First-principles data

## amorphous InGaZnO4, Zn atom (bonded to 4 O; 3.24 Å from the defect) at an O vacancy holding one H (charge -1; as H on metal; the missing O was bonded to 2 Ga and 1 Zn; nearest metals Ga at 1.6 Å, Zn at 1.6 Å, Ga at 1.9 Å, Zn at 3.6 Å and Ga at 3.8 Å)
DFT-r2SCAN results
remark: such values missed their lab check; a learned potential made the glass; metals trap two of the electrons, and in HSE06 such forms are almost never as stable as charge +1; includes a lasting rearrangement of the glass
C_Q (e²qQ/h) of ⁶⁷Zn: 30.1 MHz
asymmetry parameter η of the electric field gradient tensor: 0.25

## gas-phase ligand-exchange reaction GeH₄ + Zn(C₂H₅)₂ → GeH₃CH₂CH₃ + ZnH(C₂H₅)
transition-state theory with Eckart tunneling on PBE0-D3(BJ)//ωB97X-D3(BJ) results
remark: not checked against measurements
log₁₀ of the rate coefficient in cm³ molecule⁻¹ s⁻¹ at 100 °C in the high-pressure limit: -34.0
log₁₀ of the rate coefficient in cm³ molecule⁻¹ s⁻¹ at 200 °C in the high-pressure limit: -29.7
log₁₀ of the rate coefficient in cm³ molecule⁻¹ s⁻¹ at 300 °C in the high-pressure limit: -26.9
log₁₀ of the rate coefficient in cm³ molecule⁻¹ s⁻¹ at 400 °C in the high-pressure limit: -24.9

## clean NiAl(110) slab, Cl atom (bonded to Mo) of intact adsorbed MoCl5, at a coverage of 1.08/nm²
RPBE ΔSCF on r2SCAN+rVV10 geometries results
remark: not checked against measurements; may be in another magnetic state; a charge-transfer final state, so the main line may lie higher
Cl 2p3/2 BE shift (after adding the work function of the surface without adsorbates, reference: Cl attached to H in HCl vapor): -6.17 eV

## a-GaZnO (Ga:Zn = 1:5), O atom (bonded to 4 Zn at 1.91 to 2.10 Å), quenched structure 1, no defects
DFT-r2SCAN results
remark: such values missed their lab check; a learned potential made the glass
oxygen-17 quadrupolar coupling C_Q: 2.82 MHz
asymmetry parameter η of the electric field gradient tensor: 0.56

## amorphous WO₃ with 4.1 OH/nm² (model of the native oxide on W), trimethoxy(propyl)silane adsorbed, in-plane cell area 1.46 nm²
r2SCAN+rVV10 results
remark: one patch of a glass that a learned potential made
adsorption-induced change in cell dipole moment, positive with the positive end outward: 0.64 e Å
vibrational zero-point term in the adsorption energy: 0.07 eV
harmonic adsorption entropy at 250 °C and 1 bar: -227 J/(mol K)

## gas-phase reaction Ti(NMe2)(OMe)3 → Ti(NMe2)(OMe)2 + OMe
a collision-limit estimate on PBE0-D3(BJ) results
remark: not checked against measurements
upper bound on log10(k∞/s⁻¹) at 200 °C: -22.9
upper bound on log10(k∞/s⁻¹) at 300 °C: -15.6
upper bound on log10(k∞/s⁻¹) at 400 °C: -10.4

## Os [P63/mmc], free-standing 0.41 nm thick (11-20) film, 3 atomic layers
PBEsol on rescaled r2SCAN geometries results
remark: this method missed its lab check on elements' work functions
electron work function: 4.84 eV

## rhombohedral BaTiO₃, point defect Clᵢ
DFT-r2SCAN results
remark: the guest may have taken a host atom's site; this charge state isn't settled
nearest-neighbor Cl-Ti distance (charge state +1): 2.35 Å
nearest-neighbor Cl-Ti distance (charge state -1): 2.35 Å

## amorphous SiO₂ with 4.1 OH/nm², reaction [C2H3O2]* + Ru(acac)2(CO)2 → [C2H3O2]Ru(acac)2(CO)* + CO (Ru(acac)2(CO)2 = bis(acetylacetonato)dicarbonylruthenium) at a full inhibitor layer of acetic acid (bound by AcOH + OH* → C2H3O2* + H2O; 3.4 per nm²), less one molecule per cell,, in-plane cell area 1.45 nm², pressure of the gas 10 Pa
transition-state theory on ωB97M-V//r2SCAN+rVV10 results
remark: not checked against measurements; an unconfirmed saddle; one patch of a glass that a learned potential made; the slab has a lower form; with estimated vibrations
log10 of the first-order rate constant for reaction of the adsorbed species, in s⁻¹, at 250 °C: -9.7

## wurtzite Al0.75Sc0.25N with Hf on 2.08% of the cation sites and C on 2.08% of the anion sites, stress-free, one quasi-random Al35Sc12HfCN47 cell
DFT-r2SCAN results
remark: the same calculation in r2SCAN+rVV10 missed its lab check
high-frequency dielectric constant perpendicular to the c axis: 4.88
optical dielectric constant along the c-axis: 5.16

## gas-phase reaction Ta(iPr)F4 → TaF4 + iPr
PBE0-D3(BJ) results
Ta-L bond length in the reactant (L = leaving ligand, bound through C): 2.131 Å
total Wiberg-Mayer bond order to the leaving ligand: 0.90
inverse compliance constant of the breaking bond: 218 N/m
Bader fragment charge of the leaving ligand before dissociation: -0.30 e
electronic bond dissociation energy without fragment relaxation: 332 kJ mol⁻¹

## elementary step cyclo[CH(O)CHCH₂CHCHCH]* + O* -> cyclo[CH(O)CHCHCHCHCH]* + OH* on the Ir(111) surface
harmonic transition-state theory on rev-vdW-DF2 results
remark: this method missed its lab check on barriers
log10 of the forward rate coefficient in s⁻¹ per surface site at 200 °C, for unit coverages of the reactants: -1.7
log10 of the forward rate coefficient in s⁻¹ per surface site at 300 °C, for unit coverages of the reactants: 1.0
log10 of the forward rate coefficient in s⁻¹ per surface site at 400 °C, for unit coverages of the reactants: 2.9
base-10 logarithm of the per-site reverse rate constant in s⁻¹ at 300 °C and unit coverages: 0.4

## clean GaN (101̄0), reaction N2H4(g) → NH2* + NH2* (dissociative adsorption; NH2 goes to the Ga atom and NH2 to the N atom) at two top atoms that surface each other across a trough (bare Ga and bare N), in-plane supercell area 1.32 nm²
RPBE//r2SCAN+rVV10 results
remark: r2SCAN+rVV10 missed its lab check on barriers
activation barrier relative to the adsorbed state: 2.24 eV
transition-state energy relative to the separated reactants: 1.02 eV
reverse activation barrier Ea(rev): 1.88 eV

## reaction Co(iPr-amd)2* → Co(iPr-amd)* + iPr-amd* on Co/Si-terminated CoSi(100), iPr-amd: N,N'-diisopropylacetamidinate
RPBE//rev-vdW-DF2 results
remark: close to its periodic image, so may depend on the cell's size; may be bound too weakly, as this method favours another spin; the barrier may be far too high, as the path may not begin at the reactant's lowest pose; only an estimate, as no saddle converged
forward barrier Ea,fwd, referenced to the adsorbed reactant: 1.26 eV

## α-AlF₃ [#167], point defect Zn_Al, using elemental reference phases for the atomic chemical potentials
rev-vdW-DF2 with HSE06 band edges results
remark: not checked against measurements
formation energy (EF = Eg/2): 5.78 eV
most stable charge state with the Fermi level at midgap: -1 e

## bare monoclinic HfO2(-111), C atom (bonded to 3 H and C; 1.9 Å above the adsorbate-free surface's top heavy atom; one of 2 alike) of intact adsorbed AlEt3, coverage 0.76 per nm²
r2SCAN+rVV10 results
min. C-H bond distance: 1.09 Å
longest C–H bond length: 1.10 Å
interatomic distance between bonded C atoms: 1.54 Å

## B(OH)₂-OSi(OH)₃ + NH₃ reaction in water (B–O cleavage, borosilicate glass cluster model), plus 3 explicit H2O, etchant conc. 1 M, proceeding associatively
ωB97M-V/C-PCM//B3LYP-D4 results
remark: this method missed its lab check
relative free energy of the product complex (PC) at 25 °C, with the sum of the isolated reactants set to zero: 18.1 kJ mol⁻¹

## unmodified Cu₂O (111) surface, ordered monolayer of the amine C6H7N (R-NH2 → RNH2*, R = phenyl), 3.23 molecules/nm², 1 per cell
BEEF-vdW on rev-vdW-DF2 geometries results
remark: this kind of calculation missed its lab check; such changes were mostly too negative; a non-stoichiometric surface may be more stable; includes a rearrangement of the surface
work function shift relative to the uncoated surface, from the vacuum potential step in the absence of band bending: -1.86 eV

## Ga₂O₃ in the amorphous state, O atom (bonded to 3 Ga; 3.36 Å from the defect) at interstitial H (charge -1; as a hydroxyl; nearest metals Ga at 2.3 Å, Ga at 2.5 Å, Ga at 2.6 Å, Ga at 2.9 Å and Ga at 3.2 Å)
DFT-r2SCAN results
remark: not checked against measurements; a learned potential made the glass; metals trap two of the electrons, and in HSE06 such forms are almost never as stable as charge +1; includes a lasting rearrangement of the glass; without the cell's charged background, about 0.2 eV higher per unit of positive charge; with the core hole its sign may differ
initial-state O 1s binding energy relative to the average for oxygen in the defect-free film: 0.21 eV
initial-state chemical shift of the O 1s XPS binding energy from the same atom's defect-free value: 0.19 eV

## single Rh atom on a freestanding h-BN sheet, one layer thick, with one B atom removed, transition-state structure for through-plane migration across the sheet
r2SCAN+rVV10 results
distance of the atom from the monolayer mid-plane: 0.09 Å
QTAIM charge of Rh: 0.81 e
Hirshfeld magnetic moment of Rh: 0.00 μ_B
net magnetic moment (spin): 0 μ_B
minimum Rh–N separation: 1.82 Å
energy cost of deforming the sheet: 0.84 eV

## the reaction SiFCH3* → SiCH3* + F* on Ni-terminated δ-Ni2Si(100) (axes b < a < c)
r2SCAN+rVV10//rev-vdW-DF2 results
remark: the same calculation in rev-vdW-DF2 missed its lab check
forward barrier Ea,fwd, referenced to the adsorbed reactant: 0.94 eV

## trigonal LiNbO₃, point defect S_O, best-case growth conditions for incorporation, μ_S = -0.02 eV and μ_O = -2.63 eV with the elemental standard states as zero
r2SCAN with HSE06 band edges results
remark: an unsure finite-size correction; not checked against measurements
defect formation energy at the valence band maximum (q = +6): -13.13 eV
defect formation energy at the valence band maximum (q = +5): -9.80 eV

## clean (100) surface of silicon with p(2×2) ordering of buckled dimers, surface Si atom (bonded to 3 Si, and to S of the adsorbate; 0.3 Å below the adsorbate-free surface's top heavy atom) beside reacted EtSH (split into C2H5S (on Si) and H (on Si)), at a coverage of 0.85/nm²
PBEsol ΔSCF on r2SCAN+rVV10 geometries results
remark: its lab check passed, but had no case like this; other products may be lower
binding energy Eb of the silicon 2p3/2 level with respect to the vacuum level of the surface without adsorbates (calibrated to one measured line): 104.90 eV
Si 2p3/2 chemical shift referenced to the substrate's own Si 2p3/2 line: 0.56 eV

## H-saturated 4H-SiC(0001̄) with single-bilayer steps, reaction SiH4(g) + H* → SiH3* + H2(g) (exchange with a surface group; the molecule's Si atom gives one of its own H atoms to the leaving group, and takes the surface's) at a surface Si atom at a step's edge, in-plane supercell area 2.62 nm²
r2SCAN+rVV10 results
remark: not checked against measurements
activation barrier relative to the adsorbed state: 2.32 eV
transition-state energy relative to the separated reactants: 2.13 eV
barrier for the back reaction of the adsorbed products: 1.93 eV
max(Ej − Ei) over all states i and later states j of the reaction path, including the desorbed state: 2.32 eV

## untwisted (0°) GaS bilayer with AbbA BccB interlayer registry, bottom-up stacking notation, uppercase anions, clamped-ion calculation with symmetric dual-gate doping and 300 K carriers
r2SCAN+rVV10 results
remark: not checked against measurements
layer-resolved carrier fraction (layer 1 from the bottom, ne = 0.3×10¹³ cm⁻²): 0.49
layer-resolved carrier fraction (layer 2 from the bottom, ne = 0.3×10¹³ cm⁻²): 0.51
layer-resolved carrier fraction (layer 1 from the bottom, ne = 1×10¹³ cm⁻²): 0.49
layer-resolved carrier fraction (layer 2 from the bottom, ne = 1×10¹³ cm⁻²): 0.51
layer-resolved carrier fraction (layer 1 from the bottom, ne = 3×10¹³ cm⁻²): 0.49
layer-resolved carrier fraction (layer 2 from the bottom, ne = 3×10¹³ cm⁻²): 0.51

## p(2×1)-O/Mo(110) (0.5 ML, threefold hollow), intact adsorbed MoCl5, at a coverage of 0.89/nm²
r2SCAN on r2SCAN+rVV10 geometries results
remark: partly dissociated, with a bond stretched by over 18%; at best metastable, as a reacted form is lower
work function after adsorption: 5.50 eV

## non-crystalline In–Ga–Zn oxide with [In]:[Ga]:[Zn] = 3:1:2, O atom (bonded to 4 In; 3.34 Å from the defect) at an O vacancy holding one H (charge -1; as H on metal; the missing O was bonded to 3 In and 1 Zn; nearest metals Zn at 1.7 Å, In at 2.1 Å, In at 2.4 Å, In at 2.5 Å and In at 3.5 Å)
DFT-r2SCAN results
remark: not checked against measurements; a learned potential made the glass; it may ionize in a larger cell; metals trap two of the electrons, and in HSE06 such forms are almost never as stable as charge +1; without the cell's charged background, about 0.2 eV higher per unit of positive charge; with the core hole its sign may differ
initial-state O 1s binding energy relative to the average for oxygen in the defect-free film: -0.44 eV
initial-state chemical shift of the O 1s XPS binding energy from the same atom's defect-free value: -0.32 eV

## gas-phase reaction AgH → Ag + H
a collision-limit estimate on ωB97M-V//PBE0-D3(BJ) results
remark: not checked against measurements
upper bound on log10(k∞/s⁻¹) at 200 °C: -10.9
upper bound on log10(k∞/s⁻¹) at 300 °C: -6.4
upper bound on log10(k∞/s⁻¹) at 400 °C: -3.2

## Cl⁺ fragment ion production via e⁻ + BHCl → BH + Cl⁺ + 2e⁻ in the gas phase
B2GP-PLYP-D3(BJ)//ωB97X-D3(BJ) results
remark: not checked against measurements
thermochemical threshold at 0 K: 17.39 eV

## the reaction Ti(N(CH3)2)(NH)* → Ti(HN(CH3)2)N* on N/Ti-terminated TiN(100)
harmonic transition-state theory on r2SCAN+rVV10//rev-vdW-DF2 results
remark: the same calculation in rev-vdW-DF2 missed its lab check on barriers
log10 kf(200 °C) in s⁻¹: -9.6
log10 kf(300 °C) in s⁻¹: -5.5
log10 kf(400 °C) in s⁻¹: -2.7
log10 of the reverse rate constant in s⁻¹ at 300 °C: 6.6

## sinoite (Si₂N₂O), V_N-Hᵢ complex, charge +1, spin 1/2, about C1 symmetry, nucleus: N with 3 Si at 1.70 to 1.73 Å, 3.17 Å from the atom with the most spin
DD-PBE0 on HSE06 geometries results
remark: this charge is never the stable one
isotropic hyperfine parameter A_iso of ¹⁴N: 17.6 MHz
¹⁴N dipolar HFCC A_dip (A∥ = A_iso + 2A_dip): 2.79 MHz
e²Qq/h (¹⁴N): -2.25 MHz
∫(ρ↑ − ρ↓) dV over the atom's Voronoi cell: 0.055 electrons

## the gas-phase reaction MoOF4 + cyclo[CH2SiH2CH2SiH2] → MoO(CH2SiH2CH2SiH2F)F3, second reactant: a molecular model of a carbosilane ring of two Si; surface modeled: a low-k organosilicate
ωB97M-V//ωB97X-D3(BJ) results
remark: not checked against measurements
ΔH of reaction at 298 K: -116.8 kJ mol⁻¹
ΔG of reaction at 100 °C and 1 bar: -60.0 kJ mol⁻¹
ΔG of reaction at 200 °C and 1 bar: -43.7 kJ mol⁻¹
ΔG of reaction at 300 °C and 1 bar: -27.4 kJ mol⁻¹
ΔG of reaction at 400 °C and 1 bar: -11.1 kJ mol⁻¹